Computed values

* Mg4P6As12S (I-43m): r2SCAN (remark: doubtful: two programs disagree under PBEsol) electron band mass 0.80 m_e
* Zn2AgZr (Fm-3m): mBEEF formation energy from the elements -0.21 eV atom⁻¹
* ordered In0.5Al0.5N (R3m), +0.8% equibiaxial strain in (10-10): GW (G₀W₀@HSE06) computed band gap 2.16 eV [measured: In0.5Al0.5N (alloy, wurtzite, P63mc): optical gap = 2.56 eV (film, sputtered on sapphire, degenerate n-type 10^20-10^21 cm-3, Burstein-Moss shifted)]
* Hg2Be3S2Te3 (Imm2): r2SCAN computed band gap 0.42 eV
* ZnNaRbS2 (C2/c), +3.6% [010]/[100] shear strain: RS-DDH+SOC computed band gap 4.20 eV
* TaNb2VC4 (Pmm2), in the TiNb2TaC4 lattice: r2SCAN average DOS within approximately ±0.2 eV of the Fermi level 0.425 states/eV per atom
* NaBa2O3 (Immm): PBEsol formation energy from the elements -1.96 eV atom⁻¹
* Sc4Ru3Ir (Im-3m): PBEsol vL (polycrystal) 5.414 km s⁻¹, speed of sound (shear waves, polycrystal) 2.821 km s⁻¹, θD from elastic constants 373.2 K